DFT results

MACE-MPA-0 (machine-learned potential) predicts that Ru2Cu3 [I4/mmm] (remark: without LO-TO splitting) has a highest-frequency Γ mode without LO–TO splitting of 211 cm-1.